Computed values

We ran SevenNet-l3i5 (machine-learned potential) on NbMo₂Al₁₂ (Cm) and found that its incompressibility is 106 GPa.
We ran DFT (r2SCAN) on Ba₂CuBiO₆ (I4/mmm) and found that its a is 5.698 angstrom and its lattice parameter c is 8.742 angstrom.
When SrSnO₃ (Imma) is calculated with DD-RSH-CAM, the calculated largest spacing between adjacent energy levels near the Fermi level is 4.894 eV and the calculated gap between the highest occupied and lowest unoccupied levels is 4.894 eV. As measured, SrSnO3 (perovskite, Pnma) has an optical gap of 4.06 eV.
We ran DFT (PBEsol) on CaGa₂Al (Pnma) and found that its lowest zone-center optical phonon frequency (negative if imaginary) is 58.67 cm^-1.
When Mg2Cd2TeS3 (Cm) is calculated with hybrid DFT (HSE06) (remark: doubtful: it includes the strain energy of another functional's geometry), the enthalpy of mixing ΔH_mix from the Cm end members MgCdTe₂ and MgCdS₂ is 49.77 meV per atom.
When arsenic at the germanium position in TiVGe (P4/nmm) (1-in-8 replacement) is calculated with DFT (PBEsol), the density of electronic states g(E) within roughly 0.4 eV on either side of the Fermi level is 0.578 states/eV per atom.
When copper at the magnesium position (site 3 of 3) in Ca₂Mg₉La (C2/m) (1-in-27 replacement) is calculated with hybrid DFT (HSE06), the density of electronic states g(E) within roughly 0.4 eV on either side of the Fermi level is 0.538 states/eV per atom.
We ran r2SCAN+rVV10 on V substituting for Si in cubic CaSiO3 perovskite (Pm-3m) (1 in 8) (remark: doubtful: it includes the strain energy of another functional's geometry) and found that its ΔE_sub is 0.97 eV.